Simulation summary

PBEsol predicts that NiAs (nickel monoarsenide) (No. 36) has a density of states within about 0.4 eV of the Fermi level of 0.552 states/eV per atom.